Relaxed structures from a DFT study of interstitial O at the Sb core of the 90° Shockley partial in GaSb (F-43m)

They can include metastable forms and reference structures, such as a clean host or a free molecule. Learned potentials proposed many of the starting structures, and made any amorphous part.

The defect in the dipole's cell (Ga288OSb288), relaxed in r2SCAN:
577
Lattice="21.2393 -21.3152 0.0118 23.7565 21.3152 -0.032 0 0 17.3492" pbc="T T T"
Sb 22.117 -18.206 0.011
Ga 24.594 -17.309 0.01
Sb 24.487 -14.653 0.008
Sb 16.97 -14.637 0.011
Ga 19.481 -13.749 0.013
Ga 26.954 -13.721 0.002
Sb 11.882 -11.091 0.023
Sb 19.445 -11.086 0.01
Sb 26.92 -11.079 0
Ga 21.955 -10.205 0.006
Sb 29.426 -7.566 -0.003
Sb 21.989 -7.544 0.008
Ga 24.496 -6.652 0.003
Ga 31.916 -6.704 0.02
Ga 9.305 -6.617 0.018
Ga 16.987 -6.645 0.001
Sb 9.214 -3.954 0.018
Sb 17.11 -3.985 -0.005
Sb 24.626 -3.99 0.001
Sb 31.976 -4.048 0.05
Ga 4.148 -3.099 0.017
Ga 19.662 -3.108 0.001
Ga 27.137 -3.083 -0.006
Sb 20.018 -0.461 0.003
Ga 1.227 0.451 0.032
Ga 22.532 0.456 -0.012
Ga 30.13 0.563 0.048
Sb 22.853 3.104 0.002
Sb 38.34 3.064 0.004
Sb 15.516 3.23 0
Sb 30.426 3.184 0.035
Ga 25.374 4.016 0.01
Ga 40.838 4.019 -0.012
Ga 17.994 4.051 0.002
Sb 33.098 6.609 0.03
Sb 18.066 6.683 0.005
Sb 25.498 6.673 0.005
Ga 35.625 7.53 -0.003
Ga 20.549 7.564 0
Ga 28.018 7.559 0.014
Sb 20.574 10.21 0.001
Sb 28.061 10.221 0.004
Ga 15.61 11.037 0.023
Ga 23.059 11.111 -0.006
Ga 30.58 11.102 0.015
Sb 23.023 13.766 -0.011
Sb 30.556 13.771 -0.004
Ga 18.054 14.574 -0.018
Ga 25.513 14.662 -0.011
Sb 25.409 17.318 -0.02
Ga 20.401 18.184 -0.019
Sb 3.769 -0.445 0.097
Ga 8.599 0.429 0.077
Ga 33.045 3.914 0.081
Sb 15.586 13.673 0.063
Ga 34.474 -3.264 0.175
Ga 14.949 0.671 0.342
Sb 34.939 -0.682 0.683
Ga 12.659 0.659 1.338
Sb 37.59 -0.653 1.907
Sb 13.231 -3.859 2.003
Sb 11.876 3.15 2.022
Sb 30.626 -11.102 2.143
Ga 13.177 -6.547 2.095
Ga 15.862 -3.047 2.142
Ga 26.292 0.461 2.091
Ga 42.51 0.474 2.132
Ga 7.029 4.052 2.12
Ga 14.286 4.142 2.133
Ga 9.416 7.586 2.095
Sb 21.654 17.29 2.146
Ga 24.121 18.198 2.145
Sb 18.384 -18.191 2.175
Ga 20.875 -17.292 2.18
Sb 20.751 -14.64 2.176
Sb 28.188 -14.624 2.152
Ga 15.654 -13.794 2.181
Ga 23.244 -13.756 2.173
Sb 15.651 -11.105 2.172
Sb 23.201 -11.101 2.171
Ga 33.126 -10.294 2.158
Ga 10.623 -10.156 2.196
Ga 18.177 -10.207 2.181
Ga 25.69 -10.204 2.171
Sb 33.115 -7.668 2.164
Sb 25.715 -7.552 2.171
Sb 10.637 -7.46 2.182
Sb 18.215 -7.534 2.187
Ga 20.744 -6.656 2.178
Ga 28.208 -6.674 2.164
Sb 5.457 -3.964 2.194
Sb 20.874 -3.993 2.184
Sb 28.298 -4.017 2.168
Ga 38.002 -3.263 2.159
Ga 23.402 -3.089 2.166
Ga 30.781 -3.138 2.211
Ga 7.965 -3.019 2.23
Sb 31.063 -0.486 2.237
Sb 16.415 -0.433 2.243
Sb 23.738 -0.439 2.158
Ga 18.907 0.443 2.202
Ga 5.082 0.458 2.249
Sb 4.593 3.101 2.168
Sb 19.148 3.098 2.173
Sb 26.627 3.115 2.17
Ga 36.924 3.861 2.166
Ga 21.642 4.001 2.173
Ga 29.175 4.03 2.219
Sb 36.88 6.571 2.157
Sb 21.762 6.656 2.169
Sb 29.282 6.688 2.196
Sb 14.352 6.752 2.167
Ga 31.839 7.516 2.211
Ga 16.847 7.554 2.174
Ga 24.258 7.566 2.173
Sb 16.857 10.185 2.185
Sb 24.303 10.225 2.167
Sb 31.868 10.209 2.183
Ga 19.33 11.086 2.169
Ga 26.806 11.125 2.169
Sb 19.292 13.733 2.165
Sb 26.786 13.786 2.162
Ga 21.764 14.638 2.158
Ga 29.295 14.687 2.168
Sb 23.771 20.855 2.155
Ga 35.589 -6.821 2.269
Sb 34.274 3.009 2.295
Sb 35.564 -4.191 2.364
Sb 7.673 -0.357 2.414
Ga 33.521 0.447 2.615
Sb 12.67 -0.381 3.87
Ga 12.082 -2.975 4.226
Sb 41.228 -0.463 4.236
Ga 38.654 0.452 4.181
Ga 10.671 4.103 4.22
Sb 10.655 6.731 4.248
Sb 22.126 -18.202 4.347
Ga 24.602 -17.304 4.35
Sb 16.969 -14.65 4.342
Sb 24.48 -14.656 4.342
Ga 19.481 -13.761 4.343
Ga 26.959 -13.769 4.336
Sb 19.448 -11.1 4.342
Sb 26.907 -11.123 4.335
Ga 29.389 -10.256 4.319
Ga 14.394 -10.157 4.33
Ga 21.956 -10.216 4.34
Sb 21.991 -7.557 4.34
Sb 29.382 -7.623 4.33
Sb 14.413 -7.463 4.303
Ga 31.882 -6.854 4.332
Ga 24.492 -6.656 4.337
Sb 31.884 -4.236 4.333
Sb 24.61 -4 4.335
Ga 4.116 -3.114 4.35
Ga 19.626 -3.086 4.348
Ga 27.111 -3.101 4.335
Sb 3.754 -0.456 4.35
Sb 27.372 -0.446 4.321
Ga 1.246 0.461 4.325
Ga 29.856 0.456 4.334
Sb 15.436 3.094 4.276
Sb 22.861 3.107 4.341
Sb 38.315 3.096 4.315
Sb 8.204 3.226 4.323
Ga 17.922 3.977 4.335
Ga 25.383 4.013 4.337
Ga 40.839 4.005 4.304
Sb 18.037 6.63 4.339
Sb 25.51 6.679 4.337
Ga 20.522 7.53 4.335
Ga 35.626 7.511 4.337
Ga 13.128 7.593 4.334
Sb 13.12 10.216 4.337
Sb 20.561 10.182 4.331
Sb 28.082 10.26 4.341
Ga 23.045 11.095 4.336
Ga 30.61 11.154 4.341
Sb 23.012 13.751 4.328
Sb 30.621 13.841 4.33
Ga 18.055 14.597 4.341
Ga 25.5 14.647 4.327
Sb 25.387 17.302 4.316
Ga 20.411 18.202 4.308
Sb 11.882 -11.103 4.356
Ga 16.96 -6.607 4.353
Ga 9.39 -6.494 4.359
Sb 39.218 -4.069 4.35
Sb 17.051 -3.935 4.363
Sb 9.415 -3.785 4.36
Sb 19.99 -0.44 4.425
Ga 15.155 0.424 4.391
Ga 22.538 0.455 4.36
Sb 30.42 3.076 4.388
Sb 33.088 6.598 4.411
Ga 28.024 7.595 4.352
Ga 15.621 11.024 4.361
Sb 15.607 13.651 4.397
Ga 34.294 -3.291 4.53
Ga 33.047 3.901 4.473
Ga 8.788 0.659 4.689
Sb 33.812 -0.696 5.063
Ga 11.071 0.647 5.692
Sb 31.174 -0.672 6.303
Sb 37.682 -0.501 6.418
Ga 42.489 0.458 6.414
Sb 11.817 3.136 6.369
Ga 9.428 7.568 6.438
Sb 18.358 -18.203 6.51
Ga 20.856 -17.307 6.515
Sb 20.739 -14.651 6.517
Sb 28.187 -14.616 6.52
Ga 23.235 -13.768 6.514
Ga 15.704 -13.741 6.51
Sb 15.675 -11.071 6.495
Sb 23.19 -11.112 6.512
Sb 30.632 -11.11 6.484
Ga 33.119 -10.26 6.518
Ga 10.623 -10.163 6.524
Ga 18.197 -10.196 6.508
Ga 25.68 -10.221 6.502
Sb 25.699 -7.571 6.506
Sb 33.113 -7.634 6.525
Sb 10.635 -7.468 6.524
Sb 18.232 -7.534 6.504
Ga 20.756 -6.658 6.507
Ga 28.192 -6.711 6.501
Ga 13.172 -6.551 6.494
Sb 28.257 -4.067 6.505
Sb 5.429 -3.999 6.509
Sb 20.88 -4 6.504
Sb 13.219 -3.861 6.482
Ga 30.748 -3.273 6.483
Ga 37.967 -3.168 6.499
Ga 23.405 -3.098 6.506
Ga 7.924 -3.047 6.507
Sb 23.741 -0.449 6.524
Ga 26.241 0.485 6.504
Sb 4.593 3.114 6.509
Sb 19.121 3.089 6.51
Sb 26.61 3.128 6.515
Ga 14.303 3.995 6.461
Ga 21.629 3.989 6.504
Ga 29.158 4.023 6.52
Ga 37.039 3.99 6.524
Ga 7.04 4.065 6.52
Sb 14.33 6.643 6.48
Sb 21.753 6.65 6.506
Sb 29.273 6.686 6.52
Sb 36.95 6.659 6.502
Ga 16.817 7.513 6.506
Ga 24.253 7.552 6.504
Ga 31.813 7.553 6.544
Sb 16.848 10.153 6.523
Sb 24.297 10.212 6.503
Sb 31.859 10.233 6.518
Ga 19.326 11.055 6.499
Ga 26.799 11.112 6.508
Sb 19.302 13.702 6.492
Sb 26.772 13.771 6.498
Ga 21.764 14.644 6.493
Ga 29.28 14.658 6.493
Sb 21.66 17.303 6.48
Ga 24.13 18.211 6.484
Sb 23.798 20.872 6.461
Ga 35.602 -6.814 6.569
Sb 35.576 -4.184 6.628
Ga 15.814 -3.006 6.555
Sb 7.333 -0.433 6.612
Ga 18.675 0.448 6.583
Ga 4.853 0.453 6.557
Sb 34.519 3.062 6.634
Sb 16.072 -0.348 6.74
Ga 35.257 0.49 6.921
Sb 11.07 -0.413 8.202
Ga 38.905 0.435 8.549
Ga 30.127 0.462 8.538
Sb 14.447 -7.514 8.64
Sb 39.22 -4.105 8.638
Ga 11.713 -3.004 8.553
Sb 27.545 -0.45 8.598
Sb 41.388 -0.466 8.623
Ga 10.684 4.081 8.557
Sb 10.647 6.707 8.605
Ga 13.133 7.542 8.644
Sb 13.13 10.167 8.648
Sb 22.116 -18.206 8.687
Ga 24.592 -17.31 8.685
Sb 24.487 -14.653 8.682
Sb 16.973 -14.636 8.685
Ga 19.484 -13.749 8.688
Ga 26.954 -13.722 8.676
Sb 11.882 -11.093 8.696
Sb 19.445 -11.087 8.684
Sb 26.92 -11.08 8.673
Ga 14.407 -10.192 8.669
Ga 21.955 -10.206 8.681
Ga 29.413 -10.216 8.652
Sb 29.43 -7.571 8.667
Sb 21.987 -7.546 8.682
Ga 24.494 -6.655 8.677
Ga 31.922 -6.716 8.688
Ga 9.304 -6.617 8.693
Ga 16.986 -6.645 8.676
Sb 31.975 -4.065 8.687
Sb 9.213 -3.954 8.693
Sb 17.107 -3.985 8.671
Sb 24.614 -3.994 8.679
Ga 4.147 -3.099 8.692
Ga 19.658 -3.108 8.678
Ga 27.123 -3.093 8.668
Sb 20.006 -0.46 8.681
Ga 1.224 0.451 8.709
Ga 22.516 0.46 8.666
Sb 8.266 3.105 8.658
Sb 22.849 3.107 8.679
Sb 30.468 3.103 8.654
Sb 38.35 3.062 8.676
Sb 15.514 3.23 8.675
Ga 33.072 3.919 8.741
Ga 25.372 4.017 8.68
Ga 40.846 4.019 8.663
Ga 17.992 4.051 8.678
Sb 33.095 6.611 8.698
Sb 18.064 6.683 8.68
Sb 25.494 6.674 8.681
Ga 35.628 7.527 8.669
Ga 20.546 7.565 8.675
Ga 28.015 7.56 8.689
Sb 20.572 10.212 8.676
Sb 28.059 10.222 8.68
Ga 15.615 11.026 8.689
Ga 23.057 11.113 8.67
Ga 30.578 11.104 8.69
Sb 15.597 13.658 8.721
Sb 23.021 13.768 8.665
Sb 30.555 13.772 8.672
Ga 18.06 14.569 8.652
Ga 25.511 14.666 8.666
Sb 25.407 17.321 8.656
Ga 20.411 18.184 8.65
Ga 34.476 -3.28 8.84
Sb 3.768 -0.445 8.773
Ga 8.598 0.428 8.752
Ga 14.948 0.67 9.017
Sb 35.005 -0.698 9.316
Ga 12.659 0.658 10.014
Sb 37.622 -0.663 10.585
Sb 13.23 -3.86 10.678
Sb 11.876 3.149 10.697
Sb 28.187 -14.627 10.827
Ga 23.244 -13.756 10.848
Sb 15.652 -11.105 10.847
Sb 23.202 -11.101 10.845
Sb 30.626 -11.108 10.816
Ga 33.131 -10.314 10.825
Ga 25.692 -10.205 10.845
Sb 33.128 -7.692 10.822
Sb 25.718 -7.552 10.844
Ga 28.213 -6.678 10.833
Ga 13.176 -6.548 10.77
Sb 28.31 -4.019 10.833
Ga 38.027 -3.275 10.826
Ga 23.397 -3.092 10.845
Ga 15.86 -3.047 10.818
Sb 31.115 -0.493 10.762
Sb 23.726 -0.442 10.83
Ga 26.274 0.466 10.772
Ga 42.508 0.473 10.815
Sb 4.591 3.1 10.843
Sb 19.145 3.1 10.85
Sb 26.632 3.112 10.836
Ga 36.938 3.863 10.838
Ga 21.639 4.003 10.849
Ga 7.028 4.051 10.795
Ga 14.286 4.143 10.809
Sb 36.884 6.572 10.831
Sb 21.759 6.658 10.845
Sb 29.292 6.653 10.847
Sb 14.351 6.752 10.843
Ga 9.415 7.581 10.769
Ga 16.845 7.554 10.85
Ga 24.256 7.567 10.848
Sb 24.301 10.226 10.843
Ga 19.329 11.086 10.845
Ga 26.804 11.126 10.845
Sb 19.291 13.732 10.841
Sb 26.785 13.787 10.838
Ga 21.763 14.638 10.835
Ga 29.294 14.687 10.843
Sb 21.652 17.29 10.822
Ga 24.119 18.199 10.823
Sb 23.77 20.856 10.834
Sb 18.383 -18.191 10.854
Ga 20.875 -17.293 10.857
Sb 20.751 -14.64 10.852
Ga 15.657 -13.793 10.854
Ga 10.623 -10.159 10.87
Ga 18.177 -10.207 10.856
Sb 10.636 -7.462 10.856
Sb 18.214 -7.534 10.862
Ga 35.605 -6.852 10.927
Ga 20.743 -6.658 10.853
Sb 5.455 -3.964 10.87
Sb 20.87 -3.995 10.86
Ga 30.804 -3.16 10.853
Ga 7.964 -3.019 10.906
Sb 16.412 -0.432 10.921
Ga 18.903 0.445 10.882
Ga 5.08 0.457 10.924
Ga 29.201 3.979 10.853
Ga 31.839 7.51 10.883
Sb 16.855 10.185 10.861
Sb 31.868 10.205 10.856
Sb 35.6 -4.23 11
Sb 34.29 3.018 10.957
Sb 7.672 -0.357 11.089
Ga 33.576 0.446 11.201
Sb 12.669 -0.381 12.546
Ga 29.852 0.518 12.833
Ga 12.081 -2.975 12.901
Sb 41.219 -0.464 12.918
Ga 38.641 0.448 12.876
Ga 10.671 4.103 12.895
Sb 10.655 6.731 12.924
Sb 22.125 -18.202 13.024
Ga 24.602 -17.305 13.025
Sb 16.967 -14.652 13.018
Sb 24.479 -14.657 13.018
Ga 19.48 -13.761 13.018
Ga 26.958 -13.771 13.01
Sb 11.882 -11.104 13.031
Sb 19.448 -11.1 13.017
Sb 26.906 -11.126 13.009
Ga 29.388 -10.261 12.991
Ga 14.395 -10.157 13.005
Ga 21.957 -10.216 13.014
Sb 21.993 -7.556 13.014
Sb 29.382 -7.629 13.001
Sb 14.413 -7.464 12.978
Ga 31.892 -6.892 12.987
Ga 24.495 -6.656 13.01
Ga 16.96 -6.607 13.029
Ga 9.389 -6.496 13.033
Sb 31.922 -4.279 12.966
Sb 39.219 -4.073 13.033
Sb 24.618 -3.998 13.008
Sb 17.05 -3.936 13.039
Sb 9.414 -3.786 13.034
Ga 4.114 -3.114 13.026
Ga 19.625 -3.086 13.026
Ga 27.125 -3.106 12.996
Sb 3.753 -0.456 13.027
Sb 27.39 -0.447 12.98
Ga 1.245 0.461 13.004
Ga 22.542 0.456 13.041
Sb 15.434 3.096 12.952
Sb 22.865 3.107 13.013
Sb 38.309 3.094 12.996
Sb 8.203 3.226 12.998
Ga 17.92 3.98 13.012
Ga 25.389 4.013 13.007
Ga 40.835 4.004 12.983
Sb 18.034 6.633 13.017
Sb 25.512 6.677 13.008
Ga 20.521 7.532 13.012
Ga 35.629 7.51 13.012
Ga 13.127 7.594 13.011
Ga 28.033 7.574 13.01
Sb 13.119 10.216 13.016
Sb 20.559 10.184 13.008
Sb 28.086 10.245 13.006
Ga 15.621 11.023 13.039
Ga 23.043 11.095 13.011
Ga 30.611 11.149 13.014
Sb 23.01 13.751 13.005
Sb 30.621 13.837 13.004
Ga 18.054 14.594 13.019
Ga 25.499 14.647 13.003
Sb 25.384 17.301 12.993
Ga 20.41 18.201 12.986
Sb 19.993 -0.44 13.101
Ga 15.153 0.425 13.069
Sb 30.436 3.1 13.064
Ga 33.067 3.899 13.142
Sb 33.091 6.596 13.082
Sb 15.607 13.649 13.076
Ga 34.351 -3.355 13.156
Ga 8.788 0.659 13.364
Sb 33.937 -0.756 13.581
Ga 11.07 0.648 14.367
Sb 31.275 -0.863 14.582
Sb 11.817 3.137 15.044
Sb 37.644 -0.502 15.109
Ga 42.483 0.456 15.094
Ga 14.302 3.998 15.138
Ga 9.427 7.57 15.113
Sb 23.794 20.871 15.138
Sb 18.355 -18.204 15.187
Ga 20.854 -17.308 15.191
Sb 20.737 -14.652 15.192
Sb 28.187 -14.615 15.195
Ga 23.234 -13.77 15.189
Ga 15.698 -13.746 15.186
Sb 15.673 -11.074 15.17
Sb 23.189 -11.113 15.187
Sb 30.631 -11.108 15.159
Ga 33.116 -10.256 15.196
Ga 10.624 -10.164 15.199
Ga 18.196 -10.198 15.183
Ga 25.679 -10.225 15.176
Sb 25.696 -7.575 15.18
Sb 33.109 -7.628 15.205
Sb 10.636 -7.469 15.198
Sb 18.233 -7.535 15.178
Ga 20.758 -6.658 15.181
Ga 28.189 -6.72 15.174
Ga 13.172 -6.552 15.168
Sb 28.258 -4.076 15.172
Sb 5.429 -4 15.184
Sb 20.886 -4 15.177
Sb 13.22 -3.861 15.157
Ga 30.779 -3.401 15.153
Ga 37.964 -3.165 15.18
Ga 23.413 -3.097 15.18
Ga 7.924 -3.048 15.181
Ga 15.814 -3.006 15.231
Sb 23.765 -0.45 15.192
Ga 4.855 0.453 15.231
Ga 26.273 0.48 15.184
Sb 4.594 3.114 15.184
Sb 19.124 3.089 15.183
Sb 26.609 3.127 15.188
Ga 21.633 3.988 15.178
Ga 29.149 4.025 15.207
Ga 37.016 3.978 15.203
Ga 7.04 4.066 15.194
Sb 14.329 6.647 15.158
Sb 21.755 6.649 15.179
Sb 29.277 6.685 15.188
Sb 36.943 6.651 15.18
Ga 16.815 7.518 15.185
Ga 31.819 7.548 15.222
Ga 24.257 7.55 15.178
Sb 16.843 10.159 15.205
Sb 24.299 10.21 15.176
Sb 31.86 10.229 15.192
Ga 19.324 11.057 15.177
Ga 26.803 11.103 15.176
Sb 19.298 13.703 15.172
Sb 26.774 13.764 15.169
Ga 21.761 14.644 15.17
Ga 29.28 14.656 15.167
Sb 21.656 17.303 15.161
Ga 24.126 18.21 15.161
Ga 35.6 -6.815 15.251
Sb 35.575 -4.187 15.313
Sb 7.334 -0.434 15.287
Ga 18.678 0.448 15.26
Sb 34.492 3.048 15.317
Sb 16.075 -0.348 15.415
Ga 35.188 0.468 15.598
O 31.494 0.128 16.229
Sb 11.07 -0.413 16.876
Ga 11.713 -3.004 17.227
Ga 38.886 0.436 17.228
Ga 10.685 4.083 17.232
Ga 14.407 -10.191 17.343
Ga 29.412 -10.212 17.328
Sb 14.448 -7.514 17.314
Sb 39.207 -4.101 17.324
Sb 41.372 -0.467 17.298
Sb 27.585 -0.443 17.278
Sb 8.267 3.106 17.332
Sb 10.646 6.71 17.281
Ga 13.131 7.55 17.322
Sb 13.125 10.177 17.33
